Formula; Symmetry; Case; Method; Computed band gap [eV]
GeSi2N4; Pm; under uniaxial strain of +1.6% in the [001] direction; HSE06@PBE; 5.16
HfSeTe; -; sheet, +1.2% biaxial strain in its plane; HSE03; 0.42